DFT results

Formula  Space group  Case  Theory  Result
ordered Sb2AsTe0.5S1.5  Cm  +0.8% uniaxial strain along [010]  rev-vdW-DF2  N(E) within ~0.2 eV of E_F 0.026 states/eV per atom; strain energy per atom 0.294 meV/atom; uniaxial tensile stress (negative in compression) 0.471 GPa
ε-NTi2  P4_2/mnm  -1.2% biaxial strain in the (100) plane  rVV10  N(E) within ~0.2 eV of E_F 0.491 states/eV per atom; strain energy per atom 3.219 meV/atom; average in-plane stress (σ_xx + σ_yy)/2 (tensile > 0) -3.350 GPa
Ag7Cu2  P-31m  at 6 GPa  optB86b-vdW  N(E) within ~0.2 eV of E_F 0.235 states/eV per atom
Rh3Ag2Cu2  I4mm  -  DFT-LDA  N(E) within ~0.2 eV of E_F 1.010 states/eV per atom
CoMo  Pnma  -  HSE06 hybrid DFT  N(E) within ~0.2 eV of E_F 0.692 states/eV per atom
Fe5Ga  P-3m1  -  AM05  N(E) within ~0.2 eV of E_F 0.802 states/eV per atom; near-E_F spin polarization -31.98 %; largest local magnetic moment (spin contribution) 2.405 μ_B
HfMoN2  P-6m2  -2.25% biaxial strain in the (10-10) plane  r2SCAN meta-GGA  N(E) within ~0.2 eV of E_F 0.363 states/eV per atom; strain energy per atom 14.58 meV/atom; average in-plane stress (σ_xx + σ_yy)/2 (tensile > 0) -9.225 GPa
BiGa3Te2  I4/mmm  -  DFT (PBEsol)  N(E) within ~0.2 eV of E_F 0.358 states/eV per atom